Calculated properties

baddeleyite (zirconia), Cl-for-O substitution, charge +2, spin 1/2, on the O site with 3 Zr at a mean 2.09 Å, about C1 symmetry, nucleus: Zr with 7 O at 2.05 to 2.31 Å, 2.15 Å from the atom with the most spin by HSE06 hybrid DFT (remark: this charge is never the stable one; the isotropic part is numerically unsure by about 3 MHz; the isotropic part lacks core polarization) → smallest-magnitude principal value of the ⁹¹Zr hyperfine tensor 9.79 MHz, ⁹¹Zr hyperfine interaction tensor eigenvalue of second-largest magnitude 10.3 MHz, A(⁹¹Zr) principal value (largest in magnitude) 11.8 MHz
HZO (HfZrO4) [Pc], O monovacancy adjacent to an O monovacancy, polar orthorhombic phase, Hf and Zr in alternate (001) planes, charge +1, spin 1/2, on the O site with 1 Hf and 2 Zr at a mean 2.11 Å and the O site with 2 Hf and 2 Zr at a mean 2.19 Å, about C1 symmetry, nucleus: Zr with 5 O at 2.03 to 2.29 Å, 3.93 Å from the atom with the most spin by HSE06 hybrid DFT (remark: the isotropic part is numerically unsure by about 3 MHz; the isotropic part lacks core polarization) → smallest-magnitude principal value of the ⁹¹Zr hyperfine tensor -10.5 MHz, ⁹¹Zr hyperfine interaction tensor eigenvalue of second-largest magnitude -13.1 MHz, A(⁹¹Zr) principal value (largest in magnitude) -40.9 MHz